PBEsol predicts that triclinic Na₄ZrSnSe₆ (P1, #1) (remark: doubtful: the cell and its end members may not have kept one structure) has an energy of mixing from Na2SnSe3 and Na2ZrSe3 in the P-1 structure of 4.689 meV/atom.